Computed values

DD-PBE0 on HSE06 geometries predicts that Ga-site Ni (Ni_Ga) in wurtzite GaN (charge -1, spin 1, about C1 symmetry, nucleus: N with 3 Ga at 1.90 to 1.92 Å and 1 Ni at 2.01 Å, 2.01 Å from the atom with the most spin, the higher in isotropic coupling's size of 2 such) has an a_iso(¹⁴N) of 8.76 MHz, a ¹⁴N anisotropic hyperfine constant b (A∥ = a + 2b) of 1.99 MHz, a ¹⁴N NQCC of -0.74 MHz and a local spin population from Voronoi analysis of 0.075 electrons. DD-PBE0 on HSE06 geometries gives Si-site Al complexed with Si-site C (Al_Si–C_Si) in beta-N4Si3 (charge 0, spin 1/2, about C1 symmetry, nucleus: N with 3 Si at 1.74 to 1.75 Å, 2.82 Å from the atom with the most spin) an a_iso(¹⁴N) of 5.00 MHz, a ¹⁴N anisotropic hyperfine constant b (A∥ = a + 2b) of 3.04 MHz, a ¹⁴N NQCC of -2.02 MHz and a local spin population from Voronoi analysis of 0.051 electrons. PBEsol on HSE06 geometries predicts that Si-site P complexed with the H interstitial (P_Si–H_i) in N2OSi2 in #36 (charge +1, spin 1/2, about C1 symmetry, nucleus: N with 3 Si at 1.72 to 1.73 Å, 2.52 Å from the atom with the most spin) (remark: this charge is never the stable one) has an a_iso(¹⁴N) of 5.58 MHz, a ¹⁴N anisotropic hyperfine constant b (A∥ = a + 2b) of 2.19 MHz, a ¹⁴N NQCC of -2.02 MHz and a local spin population from Voronoi analysis of 0.038 electrons. r2SCAN on HSE06 geometries gives Al on N's site in wurtzite AlN in P63mc (charge -1, spin 1/2, about Cs symmetry, nucleus: N with 4 Al at 1.85 to 1.93 Å, 3.33 Å from the atom with the most spin, mean of 2 alike) (remark: in a test radical the isotropic part was over 25% off the all-electron value) an a_iso(¹⁴N) of 3.35 MHz and a ¹⁴N anisotropic hyperfine constant b (A∥ = a + 2b) of 0.88 MHz. DD-PBE0 on HSE06 geometries predicts that O-site N complexed with an O-site vacancy (N_O–V_O) in beta-Ga2O3 (charge +2, spin 1/2, on the O site with 4 Ga at a mean 2.01 Å and the O site with 3 Ga at a mean 1.87 Å, about C1 symmetry, nucleus: N with 3 Ga at 1.89 to 1.93 Å, part of the defect and with the most spin) has an a_iso(¹⁴N) of 37.7 MHz, a ¹⁴N anisotropic hyperfine constant b (A∥ = a + 2b) of 41.4 MHz, a ¹⁴N NQCC of 4.04 MHz and a local spin population from Voronoi analysis of 0.883 electrons.